Calculated properties

crystal	space group	method	E_form [eV atom⁻¹]
cubic yttrium palladium copper antimonide Y3Pd4Cu4Sb4	#215	r2SCAN	-0.7